Simulation summary

1. cubic Ti$_{2}$MoPd (Fm$\bar{3}$m): HSE12s density of states within about 0.2 eV of the Fermi level 0.281 states/eV per atom, mean Fermi velocity 4.753 10⁵ m/s
2. orthorhombic TaVCo$_{6}$ (Cmmm): AM05 (remark: doubtful) density of states within about 0.2 eV of the Fermi level 1.132 states/eV per atom, spin polarisation near the Fermi level -45.68 %, largest spin moment on one atom 1.019 μB
3. monoclinic FeCo$_{3}$Pt$_{2}$ (P2/m): BLYP+SOC density of states within about 0.2 eV of the Fermi level 1.110 states/eV per atom, largest spin moment on one atom 2.686 μB, largest orbital moment on one atom, in size 0.073 μB
4. tetragonal ZrVGa (P4/nmm): revTPSS density of states within about 0.2 eV of the Fermi level 0.923 states/eV per atom
5. orthorhombic Al$_{2}$In$_{2}$NAsSb$_{2}$ (Fmm2): HSE density of states within about 0.2 eV of the Fermi level 0.034 states/eV per atom
6. orthorhombic Au$_{3}$Al (Immm): DFT-LDA density of states within about 0.2 eV of the Fermi level 0.223 states/eV per atom, mean Fermi velocity 9.689 10⁵ m/s, Drude plasma energy (mean over directions) 6.683 eV, resistivity times mean free path, ρλ (mean over directions) 12.47 10⁻¹⁶ Ω m²
7. Mo₃IrAgAl₃ (P3m1): HSE (remark: doubtful: the average over energy may be far from the value at the Fermi level itself, and can even change the other way) density of states within about 0.2 eV of the Fermi level 0.337 states/eV per atom
8. rhombohedral TiNiSi$_{4}$ (R$\bar{3}$m), uniaxially strained by -1.5% along [11$\bar{2}$0]: GGA-PBEsol density of states within about 0.2 eV of the Fermi level 0.350 states/eV per atom, energy relative to the unstrained cell 1.617 meV/atom, uniaxial stress, positive in tension -2.377 GPa
9. cubic AgSc$_{2}$Au (Fm$\bar{3}$m), lattice fixed to that of MgSc$_{2}$Au: HSE density of states within about 0.2 eV of the Fermi level 0.542 states/eV per atom, mean Fermi velocity 6.237 10⁵ m/s
10. cubic Mg$_{2}$NiAu (Fm$\bar{3}$m): GGA-PBEsol density of states within about 0.2 eV of the Fermi level 0.420 states/eV per atom, mean Fermi velocity 8.180 10⁵ m/s, shear modulus (Hill average) 28.62 GPa, Young's modulus (Hill average) 78.17 GPa, elastic constant C11 105.2 GPa, elastic constant C12 92.86 GPa
11. tetragonal RuZnGa$_{2}$ (P4/mmm): HSEsol+SOC density of states within about 0.2 eV of the Fermi level 0.398 states/eV per atom, mean Fermi velocity 6.345 10⁵ m/s
12. Zr5Ru3 (P4/mmm), -0.75% uniaxial strain along [110]: WC density of states within about 0.2 eV of the Fermi level 0.723 states/eV per atom
13. tetragonal CrAg$_{8}$ (I4/mmm): HSEsol density of states within about 0.2 eV of the Fermi level 0.230 states/eV per atom, spin polarisation near the Fermi level -12.40 %, largest spin moment on one atom 4.216 μB
14. Fe2Se3 (R-3c): r²SCAN density of states within about 0.2 eV of the Fermi level 0.509 states/eV per atom
15. cubic Ta$_{3}$InB (Pm$\bar{3}$m), lattice fixed to that of Zr$_{3}$InB: optB88-vdW density of states within about 0.2 eV of the Fermi level 1.298 states/eV per atom
16. rhombohedral MoGeO$_{2}$ (R$\bar{3}$m): r²SCAN (remark: doubtful) density of states within about 0.2 eV of the Fermi level 0.327 states/eV per atom
17. Zr6PtPd (Pm-3): TM density of states within about 0.2 eV of the Fermi level 1.177 states/eV per atom
18. trigonal Ag$_{4}$CuIn (P3m1): GGA-PBEsol density of states within about 0.2 eV of the Fermi level 0.268 states/eV per atom, Drude plasma energy (mean over directions) 7.309 eV, Drude plasma energy (in the basal plane) 7.209 eV, Drude plasma energy (along c) 7.506 eV, resistivity times mean free path, ρλ (mean over directions) 10.69 10⁻¹⁶ Ω m², resistivity times mean free path, ρλ (in the basal plane) 10.30 10⁻¹⁶ Ω m²
19. tetragonal TiMoN (P4/nmm): rVV10 density of states within about 0.2 eV of the Fermi level 0.667 states/eV per atom
20. tetragonal Ge$_{5}$C$_{3}$ (P$\bar{4}$m2): HSE density of states within about 0.2 eV of the Fermi level 0.179 states/eV per atom
21. L12 trinickel silicide: HSE density of states within about 0.2 eV of the Fermi level 0.329 states/eV per atom, mean Fermi velocity 1.933 10⁵ m/s
22. trigonal NbMo$_{2}$Se$_{2}$Te$_{4}$ (P3m1): rVV10 density of states within about 0.2 eV of the Fermi level 0.568 states/eV per atom
23. cubic LiTeF$_{6}$ (Fm$\bar{3}$m), lattice fixed to that of AgTeF$_{6}$: r2SCAN+D3(BJ) density of states within about 0.2 eV of the Fermi level 0.526 states/eV per atom
24. cubic Ca$_{3}$Zn (Pm$\bar{3}$m): vdW-DF3-opt1 density of states within about 0.2 eV of the Fermi level 1.326 states/eV per atom